Calculated properties

the gas-phase reaction Nb3F15 → 3 NbF5 was studied in r2SCAN+rVV10//PBE0-D3(BJ) (remark: not checked against measurements), where its dissociation enthalpy at 298 K equals 188.5 kJ/mol.
the gas-phase reaction [Ti(OMe)4]2 → 2 Ti(OMe)4 was studied in r2SCAN-D4//PBE0-D3(BJ) (remark: not checked against measurements), where its dissociation enthalpy at 298 K equals 100.5 kJ/mol.
the gas-phase reaction [InH2Cl]2 → 2 InH2Cl was studied in ωB97M(2)//PBE0-D3(BJ) (remark: not checked against measurements), where its dissociation enthalpy at 298 K equals 133.5 kJ/mol.
the gas-phase reaction [MoI5]2 → 2 MoI5 was studied in ωB97M-V//PBE0-D3(BJ) (remark: not checked against measurements; spin-contaminated; a ground state's spin is unsure), where its dissociation enthalpy at 298 K equals 41.4 kJ/mol, its Gibbs energy of reaction at 298 K and 1 bar equals -18 kJ/mol, its Gibbs energy of reaction at 500 K and 1 bar equals -63 kJ/mol and its Gibbs energy of reaction at 700 K and 1 bar equals -109 kJ/mol.